1. MoSSe/MoSe2 heterobilayer with AbA CbC stacking (top layer S-Mo-Se from the bottom up), sites lettered from the bottom, anions in capitals, strained to a common lattice: RPA@PBEsol on r2SCAN+rVV10 geometries (remark: not checked against measurements; sensitive to the layer spacing, which this method didn't relax) relative stacking energy (AbA BaB set to zero) 15.02 meV per unit cell
2. bilayer of H-WSTe (Te-W-S from the bottom) on MoSe2 midway between AbA BaB and AbA CbC stacking, sites lettered from the bottom, anions in capitals, strained to a common lattice: HSE06-D3(BJ) on r2SCAN+rVV10 geometries (remark: not checked against measurements; sensitive to the layer spacing, which this method didn't relax) relative stacking energy (AbA BaB set to zero) 57.72 meV per unit cell
3. bilayer of MoSSe (Se-Mo-S from the bottom) on MoSSe (S-Mo-Se from the bottom) in AbA AcA stacking, sites lettered from the bottom, anions in capitals: r2SCAN+rVV10 (remark: not checked against measurements) relative stacking energy (AbA BaB set to zero) 68.49 meV per unit cell, vertical separation between the closest atomic planes of neighboring layers 3.851 Å